r2SCAN+rVV10 gives a t-Hf0.5Zr0.5O2 (101) slab in vacuum (P42/nmc, 5 cation layers) (cations ordered in alternating Hf and Zr planes, 4 HF added to each face of the 45 Å² surface cell, Miller indices for a 3.6 × 3.6 × 5.2 Å cell) (remark: not checked against measurements; the bare film is only metastable; it may have no barrier to the lower form; only metastable) a binding energy per adsorbed HF relative to the pristine film (negative for favorable binding) of -1.721 eV.